[RPBE//rev-vdW-DF2] SiH2I2 adsorbed on Si-terminated CoSi2(111) precovered with 3.4 acac per nm², 1.49 nm² cell, acac: acetylacetonate (remark: the same calculation in rev-vdW-DF2 missed its lab check on clean surfaces; the surface itself rearranges; the layer rearranges into a lower form than its reference; the layer has a lower arrangement that the search missed; the clean surface's cell may differ in width): change in adsorption energy from the clean surface (positive if weaker) = -0.08 eV
[DFT-PBEsol] hydroxylated α-Al2O3(0001) (15.3 bridging OH/nm²), band of the bend of OH bonded to two Al (the 2nd highest in wavenumber of 3 such; one mode per cell) at the reacting site before the step Ru(dmbd)(CO)3 → Ru(dmbd)(CO)2* + CO (dmbd = 2,3-dimethylbutadiene), A_cell = 1.4 nm² (remark: such values missed their lab check in r2SCAN+rVV10; less sure, as it couples to atoms that were held): harmonic wavenumber = 783 cm-1
[r²SCAN on r²SCAN+rVV10 geometries] amorphous HfO2 with 6.7 F per nm², W atom (bonded to 6 F, and to O of the surface) of intact adsorbed WF6, coverage 0.84 per nm² (remark: one small patch, and a learned potential made the glass; the surface is metastable, as it has a lower form; a bond of the surface opens): Bader charge of W (ground state) = 3.30 e
[DD-r²SCAN] bixbyite In2O3, carbon at the oxygen position, net magnetization 1 μB (q = +5), 0 μB (q = +4), metastable geometry for q = +4 (remark: it has rearranged away from the named sites; one charge is never the lowest (negative U); the same atoms are lower as another defect; an unsure charge correction; the host also self-traps holes; from an extrapolated curve; such barriers missed their lab check, and real ones can be far lower): Marcus capture barrier (hole capture at charge +4) = 0.59 eV
[r²SCAN+rVV10] α-cristobalite SiO2(101) surface with 4.9 single silanol groups per nm², band of the Ta-O stretch of OH bonded to Ta (mixed with the bend of OH bonded to Ta; the higher in wavenumber of 2 such; one mode per cell) at the reacting site before the step Ta-O-H* + HfCl4 → Ta-O-HfCl3* + HCl (earlier: TaCl5 binds at O-H and loses Cl as HCl, then H2O replaces the grafted group's Cl with OH, releasing HCl (four times)), A_cell = 1.6 nm² (remark: not checked against measurements): infrared intensity (per cell, field normal to the surface) = 56 km/mol
[optB88-vdW//rev-vdW-DF2] splitting of surface-bound N2O into surface-bound N2 and one oxygen adatom on rhodium (111) precovered with methylcyclopentadienyl at an areal density of 1.9 nm⁻², lateral cell area: 1.57 nm² (remark: the same calculation in rev-vdW-DF2 missed its lab check on clean surfaces' barriers; the clean surface's cell may differ in width): energy of the transition state less that on the clean surface, both relative to the gas = -0.38 eV
[transition-state theory on RPBE with r²SCAN+rVV10's prefactor] isolated In adatom at the A step of stepped Ag(111) (square microfacet) (remark: the same calculation in r2SCAN+rVV10 missed its lab check on barriers): rate per path of descending the step by a hop (25 °C) = 3.7e+08 s⁻¹, rate per path of descending the step by a hop (100 °C) = 1.8e+09 s⁻¹, rate per path of descending the step by a hop (250 °C) = 1.1e+10 s⁻¹, rate per path of descending the step by a hop (400 °C) = 2.9e+10 s⁻¹
[DFT-r2SCAN] Si [Fd-3m], interstitial Ge at the 30° Shockley partial, Burgers vector 1/6⟨112⟩, line along ⟨110⟩, glide plane (111), core structure: glide set, with its core atoms paired along the line, one defect per 15.4 Å of line: distance from Ge to its nearest atom (in the bulk, charge +2) = 2.49 Å, Löwdin charge of Ge (in the bulk, charge +2) = 0.24 e
[HSE06 on r²SCAN geometries] In-Ga-Zn oxide (amorphous, 1:3:6 metal atomic ratio), O atom (bonded to 2 In and 1 Zn; to 2 In and 2 Zn without the defect; 1.97 Å from the defect) at an O vacancy (charge +2; the missing O was bonded to 3 In and 1 Zn; nearest metals Zn at 2.4 Å, In at 2.4 Å, In at 2.5 Å, In at 2.7 Å and In at 2.9 Å) (remark: such values missed their lab check; a learned potential made the glass; includes a lasting rearrangement of the glass): quadrupole coupling C_Q of ¹⁷O = 3.96 MHz
[rev-vdW-DF2] RuH2(PF3)4 on H-precovered Ru(0001) (10.1 H/nm²), lateral cell area: 1.59 nm² (remark: this method missed its lab check on clean surfaces; an adsorbed state may be short-lived; it may split as it lands; the search may have missed a lower arrangement of the layer): adsorption energy (negative if bound) = -0.55 eV
[binary-encounter-Bethe (BEB) theory on G0W0 levels//ωB97X-D3(BJ)] gaseous GaH(NMe2), name: (dimethylamido)hydridogallium (remark: not checked against measurements): total electron-impact ionization cross section at 50 eV = 11.9 Å², total electron-impact ionization cross section at 70 eV = 12.5 Å², total electron-impact ionization cross section at 100 eV = 12.1 Å², total electron-impact ionization cross section at 200 eV = 9.73 Å², total electron-impact ionization cross section at 500 eV = 5.91 Å², total electron-impact ionization cross section at 1000 eV = 3.68 Å²
[r²SCAN on r²SCAN+rVV10 geometries] clean Ir(111), N atom (in C8H24N4Ta; bonded to 2 C and Ta; one of 2 alike) of the adsorbed product of the step Ta(NMe2)5 → Ta(NMe2)4* + NMe2*, adsorbed at an areal density of 0.98/nm² (remark: the product may have lower forms): Bader charge of N (ground state) = -1.25 e, range of the initial-state N 1s shifts over the like atoms (highest less lowest) = 0.15 eV
[r²SCAN on r²SCAN+rVV10 geometries] pristine Cu2O(111), surface Cu atom (bonded to O, and to C of the adsorbate; 0.5 Å below the adsorbate-free surface's top heavy atom) beside intact adsorbed hexafluoroacetylacetone (enol), adsorbed at an areal density of 0.81/nm² (remark: another termination may be more stable; the surface is metastable, as it has a lower form; includes a rearrangement of the slab; at best metastable, as a reacted form is lower): Bader charge of Cu (ground state) = 0.46 e, Bader charge of Cu (with the core hole, counting its charge) = 1.01 e
[DFT-r2SCAN] ordered Hf0.5Zr0.5O2 [Pc], oxygen self-interstitial, net magnetization 0 μB (q = +2), 1 μB (q = +1), metastable geometry for q = +1 (remark: one charge is never the lowest (negative U); the host also self-traps holes; such energies were too low in their lab check): vertical photoionization energy (hole release from charge +2) = 3.88 eV
[HSE06 on r²SCAN geometries] amorphous InGaZnO4 (cooled at 3 K/ps), Ga atom (bonded to 4 O; 3.92 Å from the defect) at interstitial H (charge -1; as a hydroxyl; nearest metals Zn at 2.5 Å, In at 2.5 Å, Zn at 2.5 Å, In at 2.6 Å and Zn at 2.6 Å) (remark: such values missed their lab check; a learned potential made the glass; it may ionize in a larger cell; metals trap two of the electrons, and in HSE06 such forms are almost never as stable as charge +1; includes a lasting rearrangement of the glass): quadrupole coupling C_Q of ⁷¹Ga = 13.7 MHz
[PBEsol on HSE06 geometries] h-BN [P63/mmc], C on B's site next to a vacancy of N, at the measured lattice, charge +1, spin 1/2, about C2v symmetry, nucleus: B with 3 N at 1.42 to 1.48 Å, 2.42 Å from the atom with the most spin, mean of 2 alike: isotropic ¹¹B hyperfine coupling a = 24.6 MHz, axial ¹¹B hyperfine coupling b (A∥ = a + 2b) = 3.06 MHz, quadrupole coupling eQVzz/h of ¹¹B = 3.35 MHz, net spin on the atom (in its Voronoi cell) = 0.025 electrons